First-principles data

Formula	Space group	System	Functional	Remark	Result	experimental value
InGa5Sb6	P3m1, trigonal	neutral vacant antimony site (Va_Sb) (site 1 of 6), 36-atom host supercell, chemical potentials taken from the elemental phases	DFT (PBEsol)	doubtful	E_form 2.56 eV	-
chalcopyrite zinc tin diphosphide	-	lutetium replacing tin (Lu_Sn), 1 of 10 replaced	DFT (PBEsol)	-	computed maximum gap around the Fermi energy 0.944 eV; computed energy gap between occupied and unoccupied states 0.000 eV	undoped ZnSnP2 (I-42d): band gap = 1.62 eV
Sc3Mo4	I4/mmm, tetragonal	-	hybrid DFT (HSE06)	-	computed band gap Eg 0.00 eV	-
Y2Rh2Zn(010)	Immm, orthorhombic	thickness t = 11.6 Å	DFT (PBEsol)	-	computed band gap Eg 0.00 eV	-
Fe9Al8In4	P1, triclinic	-	HSE03	-	computed band gap Eg 0.00 eV	-
NiCu4(101)	I4/mmm, tetragonal	thickness t = 9.9 Å	DFT (r2SCAN)	-	N(E) within ~0.2 eV of EF 0.545 states/eV per atom	-
zirconium(IV) fluoride	Ccce, orthorhombic	sheet, 3 monolayers	DFT-LDA	-	VBM depth below vacuum 10.18 eV	-
cubic perovskite BaFeO3	-	selenium replacing oxygen (Se_O), doped with 8.33% selenium	hybrid DFT (HSE06)	-	N(E) within ~0.4 eV of EF 0.114 states/eV per atom; near-EF spin polarization -30.22 %; M_tot per cell 17 μB; maximum atom-resolved spin moment 3.769 μB	-
Y4Zn3Sn	R-3m	-	PET-OMAD-S (machine-learned potential)	-	G_Hill 28.64 GPa; E_Hill 74.40 GPa; elastic constant C11 113.1 GPa; elastic constant C12 43.86 GPa; elastic constant C13 31.23 GPa; elastic constant C33 116.6 GPa	-
Ge3AsP2	C2/m, monoclinic	sheet, number of layers: 1	rVV10	-	harmonic average of the effective mass of holes over crystal directions 1.140 m₀	-
ZrSHCl	R3m	sheet, 2 layers	HSE06+D3	-	computed band gap Eg 1.72 eV	-
ordered In0.5Ga0.5S0.25Se0.75	Pm, monoclinic	sheet, number of layers: 1	HSEsol	-	computed band gap Eg 2.41 eV	-
RbGaP(010)	C2/m, monoclinic	thickness t = 9.9 Å	N12-SX	-	electron affinity χ 1.30 eV	-
ordered MoOBr1.5Cl2.5	P1, triclinic	-	rev-vdW-DF2	-	E_form -1.20 eV/atom	-
Sr3In4Ge2(110)	C2/m, monoclinic	thickness t = 12.9 Å	DFT (r2SCAN)	-	average nearest-neighbour interatomic distance 2.893 Å; film thickness measured between the outermost atomic centers 11.67 Å; minimum atomic pair distance r_min 2.610 Å	-
SrPtAl2Si	I4mm, tetragonal	-	DFT (PBEsol)	without LO-TO splitting	highest-frequency Γ mode without LO–TO splitting 346 1/cm	-
Au3Cu2	-	(001) film, thickness ≈ 13 Å, indexed as {111} in the underlying tetragonal cell, Ag substituted for the outermost Au	DFT-LDA	doubtful	N(E) within ~0.2 eV of EF 0.319 states/eV per atom	-
Sc4Ru3In	P4/mmm, tetragonal	-	hybrid DFT (HSE06)	-	N(E) within ~0.4 eV of EF 0.406 states/eV per atom	-
MgAg3Zn3	P63/m, hexagonal	-	DFT (r2SCAN)	-	cell parameter a 7.595 Å; cell length c 4.477 Å; mass per unit volume 8.079 g cm⁻³; average nearest-neighbour interatomic distance 2.711 Å; minimum atomic pair distance r_min 2.690 Å	-
Ag2Te2Se(010)	C2/m, monoclinic	thickness t = 8.2 Å	DFT (PBEsol)	-	surface formation energy 0.42 J/m^2	-
SnZnSSe	R3m, rhombohedral	-	rev-vdW-DF2	-	harmonic average of the effective mass of holes over crystal directions 0.421 m₀	-
Ca2Pd2Bi	C2/c	(010) surface, 11.3 Å film	DFT (r2SCAN)	-	surface formation energy 0.77 J/m^2	-
Rb4K2Fe2O5	Cm, monoclinic	aluminum replacing iron (Al_Fe) (site 1 of 2), 1 of 4 replaced	LDA+U	-	M_tot per cell 4.981 μB; maximum atom-resolved spin moment 3.628 μB	-
MgAgCl3(110)	P21/m, monoclinic	thickness t = 13.1 Å	HISS	-	computed lowest direct bandgap 4.902 eV	-
KCuTe	P-6m2, hexagonal	-	DFT (PBEsol)	-	CBM effective mass 0.10 m₀	-
Mg3NiO4	Cmmm	neutral Mg vacancy (site 1 of 2), 32-atom cell	r²SCAN+rVV10	-	M_tot per cell 6 μB; maximum atom-resolved spin moment 1.494 μB	-
In3GaPSb3	P1	Sn substituting for P, 1 in 4	DFT-LDA	doubtful: it includes the strain energy of another functional's geometry	substitutional energy 0.87 eV	-
In3S	R-3m, rhombohedral	-	hybrid DFT (HSE06)	-	N(E) within ~0.4 eV of EF 0.307 states/eV per atom	-
Ta4NbC4	I4/m, tetragonal	-	PET-OMat-S (machine-learned potential)	-	softest optical mode frequency at q = 0 (negative if unstable) 140.1 1/cm	-
silver gallium ditelluride(11-20)	R3m, rhombohedral	thickness t = 6.7 Å	hybrid DFT (HSE06)	-	electron affinity χ 4.47 eV	-
UAu2Al2(110)	Cmme, orthorhombic	thickness t = 4.3 Å	hybrid DFT (HSE06)	not the ground state; doubtful: it includes the strain energy of another functional's geometry	surface formation energy 1.28 J/m^2	-
Ca6Si2O	P21/c	Ti substituting for Ca (site 1 of 3), 1 in 24	DFT (PBEsol)	doubtful: the moment doesn't fit the electron count, so bands are partly filled on this k-mesh	M_tot per cell 1.771 μB; maximum atom-resolved spin moment 0.830 μB	-